[PBE+D3(BJ)] VPtTe4 (P2/m), biaxial ε_∥ = +1%, (001) plane: density of electronic states g(E) within roughly 0.2 eV on either side of the Fermi level = 0.614 states/eV per atom, spin polarization ratio near the Fermi energy = 48.01 %, largest atomic spin magnetic moment = 1.558 μ_B, E_strained − E_unstrained = 0.952 meV/atom, direction-averaged in-plane stress σ_ip (positive for tension) = 0.606 GPa